Computed values

With PBE0-D3(BJ)//ωB97X-D3(BJ), we obtain for the gas-phase dissociation GaMe2(AsH3) → GaMe2 + AsH3 (remark: not checked against measurements) a D_0 of 0.27 eV.